Formula  Space group  Functional  Remark  Highest phonon wavenumber at q = 0 (without LO–TO splitting) [cm^-1]
Sn₂Cu₃Ag₃  Pm, No. 6  MACE-MPA-0 (machine-learned potential)  without LO-TO splitting  158
MoNi  P4/mmm, No. 123  PBE  without LO-TO splitting  235
Zn₂MgS₂Se  P3m1, No. 156  SevenNet-l3i5 (machine-learned potential)  without LO-TO splitting  344
Ge₇S₂Se₅  C2/m, No. 12  PET-MAD-S 1.6 (machine-learned potential)  without LO-TO splitting  206